1. HfZr3C2N2 [Cmmm, No. 65], (1,1) superlattice: BLYP average DOS within approximately ±0.4 eV of the Fermi level 0.257 states/eV per atom
2. SnSeTe, 2D form, 2L, parallel, top-layer Te over bottom-layer Sn: revPBE+D3(BJ) (remark: doubtful) vacuum work function 5.26 eV
3. MoSeTe [P-6m2]: MACE-MPA-0+D3(BJ) (machine-learned potential) bulk modulus B 48 GPa
4. Ge2SnSiO8 [P1], 2 + 2 superlattice: DFT-PBEsol volume per atom 15.7 Å³/atom
5. K2ClBr [R-3m]: PBEsol+D3(BJ) volume per atom 30.5 Å³/atom
6. ZrPtSi2 [Pmn21, No. 31]: DFT-PBE average DOS within approximately ±0.4 eV of the Fermi level 0.337 states/eV per atom
7. Sb2SeTe2, 2D form: PBE+D3(BJ) ΔHf -0.07 eV atom⁻¹
8. NbWS4 [P-6m2, No. 187]: DFT (LDA) (remark: doubtful) average DOS within approximately ±0.4 eV of the Fermi level 0.362 states/eV per atom
9. In2S3, sheet: PBE+D3 valence band maximum below the vacuum level 6.87 eV
10. Zr2MoWGe4Si4 [Pmc21], 2 + 2 superlattice: DFT-PBE volume per atom 15.9 Å³/atom
11. RhNiCu [Imm2, No. 44]: DFT-PBE volume per atom 12.5 Å³/atom
12. Y3SiGeF [P-4m2, No. 115], (2,2) superlattice: DFT-PBEsol density ρ 4.674 g cm⁻³, average nearest-neighbor distance 2.594 angstrom, unit cell dimension a 3.924 angstrom, c lattice constant 17.84 angstrom, mean bond length at the Si site for 8-fold coordination 2.970 angstrom, mean bond length at the Ge site for 8-fold coordination 2.993 angstrom
13. CoNi3Al8 [C2/m, No. 12]: MACE-MPA-0 (machine-learned potential) bulk modulus B 107 GPa
14. NbS2, 2D form, parallel-stacked bilayer with S in the hollow position: DFT (LDA) average DOS within approximately ±0.2 eV of the Fermi level 0.845 states/eV per atom, adhesion energy between the two layers 0.370 J/m^2
15. Li2TaSbS6 [R3], 1 + 1 superlattice: DFT-PBEsol density ρ 4.436 g cm⁻³, average nearest-neighbor distance 2.417 angstrom, unit cell dimension a 6.280 angstrom, c lattice constant 16.73 angstrom, mean bond length at the Sb site for 6-fold coordination 2.555 angstrom, mean bond length at the Ta site for 6-fold coordination 2.429 angstrom
16. CoCuAs2P2 [P1, No. 1], (4,4) superlattice: DFT-PBEsol (remark: doubtful: it includes the strain energy of another functional's geometry) ΔHf -0.16 eV atom⁻¹